{"compound": "ScRh2Pt2In3", "space_group": "Cm, No. 8", "method": "PET-OMat-S (machine-learned potential)", "enthalpy of mixing ΔH_mix from the R-3m end members ScRh4In3 and ScPt4In3 [meV/atom]": 5.499}